HSE06 hybrid DFT predicts that a statistically disordered mixed crystal of Sn0.485Zr0.515Se2 (space group P-3m1) has a calculated VBM–CBM gap of 0.77 eV. HSE06 hybrid DFT predicts that a statistically disordered mixed crystal of Mg0.75Zn0.25WO4 (space group P2/c) has a calculated VBM–CBM gap of 4.73 eV. HSE06 hybrid DFT predicts that a statistically disordered mixed crystal of (Ni0.875Mg0.125)2V2O7 (space group P21/c) has a calculated VBM–CBM gap of 3.88 eV. HSE06 hybrid DFT predicts that a statistically disordered mixed crystal of BPAs (As fraction 0.892) (space group F-43m) has a calculated VBM–CBM gap of 1.84 eV. HSE06 hybrid DFT predicts that a statistically disordered mixed crystal of Ca(V0.375Sc0.625)2O4 (space group P21/c) has a calculated VBM–CBM gap of 2.95 eV. HSE06 hybrid DFT predicts that a statistically disordered mixed crystal of Al0.933V0.067Sb (space group F-43m) has a calculated VBM–CBM gap of 1.14 eV. r2SCAN meta-GGA predicts that Sm2Cr2C3 (space group C2/m) (remark: 4f levels left out) has a calculated VBM–CBM gap of 0.00 eV. HSE06 hybrid DFT predicts that a statistically disordered mixed crystal of (As0.625Ni0.375)2Se3 (space group P21/c) (remark: The cell didn't keep the structure that is given, since its atoms moved up to 1.1 Å from their sites and it was strained by 7%, so its values are those of a distorted form) has a calculated VBM–CBM gap of 0.33 eV. HSE06 hybrid DFT gives a statistically disordered mixed crystal of W(S0.872O0.128)2 (space group R3m) a calculated VBM–CBM gap of 1.67 eV. r2SCAN+rVV10 gives tetragonal Ag2HgGeSe4 (space group I-42m) a calculated VBM–CBM gap of 0.00 eV. r2SCAN+rVV10 gives orthorhombic BiSbSe3 (space group Pnma) a calculated VBM–CBM gap of 1.13 eV. HSE06 hybrid DFT predicts that a statistically disordered mixed crystal of Ge0.938Mg0.062Se (space group Pnma) has a calculated VBM–CBM gap of 1.46 eV. r2SCAN+rVV10 predicts that cubic antiperovskite K3OBr has a calculated VBM–CBM gap of 1.32 eV. HSE06 hybrid DFT predicts that a statistically disordered mixed crystal of InDyO3 (space group Ia-3) (remark: 4f levels left out) has a calculated VBM–CBM gap of 3.83 eV. HSE06 hybrid DFT gives a statistically disordered mixed crystal of AlSbAs (As fraction 0.891) (space group F-43m) a calculated VBM–CBM gap of 2.00 eV. HSE06 hybrid DFT gives a statistically disordered mixed crystal of TeS (S fraction 0.373) (space group P3121) a calculated VBM–CBM gap of 1.28 eV. r2SCAN meta-GGA gives tetragonal Y14ScIn (space group P4/mmm) a calculated VBM–CBM gap of 0.00 eV. HSE06 hybrid DFT gives a statistically disordered mixed crystal of Ti0.233Zr0.767S3 (space group P21/m) a calculated VBM–CBM gap of 1.76 eV. HSE06 hybrid DFT predicts that a statistically disordered mixed crystal of AlSbAs (As fraction 0.509) (space group F-43m) has a calculated VBM–CBM gap of 1.78 eV. HSE06 hybrid DFT gives a statistically disordered mixed crystal of CdGe0.125Si0.875P2 (space group I-42d) a calculated VBM–CBM gap of 2.00 eV. r2SCAN+rVV10 predicts that rhombohedral Ti2Te3 (space group R-3) has a calculated VBM–CBM gap of 0.00 eV. r2SCAN meta-GGA gives hexagonal CeRu3B2 (space group P6/mmm) a calculated VBM–CBM gap of 0.00 eV. When it is measured, the band gap is 0 eV (a metal, no gap). HSE06 hybrid DFT gives a statistically disordered mixed crystal of ZrGe0.35Si0.65O4 (space group I41/a) a calculated VBM–CBM gap of 5.96 eV. HSE06 hybrid DFT predicts that a statistically disordered mixed crystal of Hf0.75Zr0.25SiO4 (space group I41/amd) has a calculated VBM–CBM gap of 6.69 eV.